r²SCAN+rVV10 gives the etch step (*Si)SiCl3 → *SiCl + SiCl2(g) (SiCl2 leaving) on H-terminated Si(111) with one H per top-layer Si atom (1.15 nm^2 surface supercell) a zero-point correction to the activation barrier of -0.04 eV and a zero-point correction to the reaction energy (to the separated products) of -0.06 eV.

r²SCAN+rVV10 gives the reaction AsH3(g) → AsH2* + H* (dissociative adsorption; AsH2 goes to the Ge atom and H to the Si atom) at the two atoms of one dimer (bare Si and bare Ge) on Si0.5Ge0.5 (001) 2x1, clean, fully strained to Si, in-plane strain −2.0% (periodic surface cell, 2.36 nm²) (remark: one random arrangement of the alloy; the adsorbed state is at another site) a zero-point correction to the activation barrier (from the adsorbed state) of -0.12 eV and a zero-point correction to the adsorption energy before reaction of 0.07 eV.

r²SCAN+rVV10 predicts that the etch step (*O)SiF3 + HF(g) → *OH + SiF4(g) (HF breaking the last Si-O back bond; once the site has reacted with 2 HF) on a-SiO2 (1.4 free OH nm⁻²) (four-coordinate Si site, Si-F = 1.56/1.57/1.58 Å and Si-O = 1.59 Å in the initial state, 1.59 Å bond dissociates, 1.45 nm² periodic cell) (remark: one patch of a glass that a learned potential made; one site of one small amorphous model; the surface is metastable, as it has a lower form) has a zero-point correction to the activation barrier (from the adsorbed state) of -0.10 eV, a zero-point correction to the transition-state energy (relative to the separated reactants) of 0.00 eV, a zero-point correction to the adsorption energy before reaction of 0.09 eV and a zero-point correction to the reaction energy (from the separated reactants to the separated products) of 0.06 eV.

r²SCAN+rVV10 predicts that the reaction Ga(CH3)2* + H* → GaCH3* + CH4(g) (elimination from an adsorbed fragment; the group's CH3 leaves with the other site's H) at neighbouring atoms of two dimers in one row (Ge-Ga(CH3)2 and Ge-H) on otherwise H-passivated Ge(001)-2×1 surface (periodic surface cell, 2.56 nm²) has a zero-point correction to the activation barrier of -0.05 eV and a zero-point correction to the reaction energy (to the separated products) of 0.04 eV.

r²SCAN+rVV10 gives the reaction C (second layer) + Si (top layer) → C (top layer) + Si (second layer) (direct exchange between the top two layers; the two bonded atoms swap places directly, with no adatom or vacancy to help) on Si(001)-(2×1):H at an in-plane strain of −1.5% (periodic surface cell, 2.29 nm²) (remark: a structure isn't fully relaxed; its electronic state is in doubt) a zero-point correction to the activation barrier of 0.00 eV.

r²SCAN+rVV10 gives the ligand transfer F* + Hacac → acac* + HF, which hands acac to a top Zr atom (originally bonded to 5 F and 3 O) on fluorinated m-ZrO2(-111) with 18.0 F/nm² (1.33 nm^2 surface supercell) (remark: the starting site has a lower form; the surface is metastable, as it has a lower form) a zero-point correction to the activation barrier (from the adsorbed state) of -0.06 eV, a zero-point correction to the transition-state energy (relative to the separated reactants) of 0.03 eV and a zero-point correction to the adsorption energy before reaction of 0.09 eV.

r²SCAN+rVV10 gives the etch step *WBr2 + *Br → WBr3(g) (the W is an adatom, and takes Br from the terrace) on (110) surface of tungsten carrying 0.9 Br per nm² on the terrace (1.13 nm^2 surface supercell) a zero-point correction to the activation barrier of -0.01 eV.

r²SCAN+rVV10 predicts that the etch step HCl(g) → Cl (on 1 Ga) + H (on 1 As) (HCl splitting its H-Cl bond, starting over Ga and As) on adsorbate-free GaAs(110) (supercell cross-section 1.35 nm²) has a zero-point correction to the activation barrier (from the adsorbed state) of -0.07 eV, a zero-point correction to the transition-state energy (relative to the separated reactants) of -0.04 eV, a zero-point correction to the adsorption energy before reaction of 0.03 eV and a zero-point correction to the reaction energy (from the separated reactants to the product) of 0.05 eV.

r²SCAN+rVV10 gives the etch step (*N)2(*NH)SiH + HF(g) + H2O(g) → (*N)2(*NH)SiF + H2(g) + H2O(g) (HF replacing H, with H2O as the proton's relay) on β-Si3N4(0001) with NH2 and NH coverages of 6.0 and 6.0 nm⁻² (supercell cross-section 1.50 nm²) a zero-point correction to the activation barrier (from the adsorbed state) of -0.11 eV, a zero-point correction to the transition-state energy (relative to the separated reactants) of 0.08 eV, a zero-point correction to the co-adsorption energy of both molecules before reaction of 0.19 eV and a zero-point correction to the reaction energy (from the separated reactants to the separated products) of -0.14 eV.